Computed values

LaMgAg4 (Cmmm)
functional: r2SCAN
ΔHf: -0.2 eV atom⁻¹

LaMg3Ag2 (P6/mmm)
functional: r2SCAN+rVV10
ΔHf: -0.2 eV atom⁻¹